- thermal (plasma-free) ALD of Rh on Rh(111), Rh(CH2CHCH2)(CO)2 + O3 chemistry, doses: 10 Pa for 2 s then 100 Pa for 10 s, with 5 s purges: a mean-field microkinetic model on r2SCAN+rVV10//rev-vdW-DF2 (worse than guessing on published processes) (remark: this model missed its lab check; depends on steps whose barriers are unknown; the model has no sink for the precursor's carbon, so any that stays limits growth; the slab's lower magnetic state isn't used; unlimited, CVD-like growth from an endless supply of gas, with solid C favoured) net per-cycle Rh growth at 300 °C 7.1 atoms/nm², net per-cycle Rh growth at 400 °C 220 atoms/nm²
- thermal ALD of RhSi on Si-terminated MnP-type RhSi(011) (axes b < a < c) from Rh(acac)(CO)2, then Si2H6, doses: 10 Pa for 2 s then 100 Pa for 10 s, with 5 s purges, acac: acetylacetonate: a mean-field microkinetic model on rev-vdW-DF2 (worse than guessing on published processes) (remark: this model missed its lab check; growth from the precursor alone may be false; the precursor already loosens a ligand as it lands; the model has no sink for the precursor's carbon, so any that stays limits growth; no growth of RhSi, with solid C favoured; that may be false, as this functional puts deposition too far uphill) net per-cycle Rh growth at 100 °C 0.00 atoms/nm², net per-cycle Si growth at 100 °C 0.00 atoms/nm²